Calculated properties

Cu3Au-type MnPt<sub>3</sub> by r2SCAN + SOC -> spin magnetization 0.88 T; vs experiment: saturation magnetisation 0.5 T (AuCu3 type, 293 K)